{"formula": "orthorhombic TiSnF8", "sg": "Amm2, no. 38", "xc": "r2SCAN+rVV10", "formation energy per atom [eV/atom]": -3.1}
{"formula": "tetragonal PaCl4F", "sg": "I4/m, no. 87", "xc": "r2SCAN+rVV10", "compression modulus [GPa]": 16}
{"formula": "tetragonal AcAuUO6", "sg": "I-4, no. 82", "xc": "r2SCAN+rVV10", "mass per unit volume [g/cc]": 8.52, "formation energy ΔEcp relative to the most competing phases [meV/atom]": 134, "cohesive energy Ec [eV/atom]": 5.90}
{"formula": "rhombohedral Sr2BN2Br", "sg": "R-3m, no. 166", "xc": "HSE", "formation energy per atom [eV/atom]": -1.5}
{"formula": "rhombohedral Sc3V2Ni15", "sg": "R-3m, no. 166", "xc": "GGA-PBE", "mass per unit volume [g/cc]": 7.67, "formation energy ΔEcp relative to the most competing phases [meV/atom]": 12, "cohesive energy Ec [eV/atom]": 5.07, "total DOS at the Fermi energy [per eV per atom]": 0.14}
{"formula": "Tl-1201 (TlSr2CuO5)", "sg": "P4/mmm", "xc": "r²SCAN", "maximum on-site magnetic moment [μ_B]": 0.08, "μ0M [T]": 0.01, "unsigned degree of spin polarisation at EF [%]": 30}
{"formula": "cubic CaCr2O4", "sg": "Fd-3m, no. 227", "xc": "r2SCAN+rVV10", "magnetization M [Bohr magnetons per atom]": 0.0}
{"formula": "trigonal KLiMg2H6", "sg": "P-31m, no. 162", "xc": "r²SCAN", "magnetization M [Bohr magnetons per atom]": 0.0}